Calculated properties

formula	space group	functional	volume [Å³ per atom]
ordered Si0.5Ge0.25Sn0.25	P2/m	r2SCAN	24.2
Pd7GaAs2	I4/mmm	MACE-MPA-0 (machine-learned potential)	16.3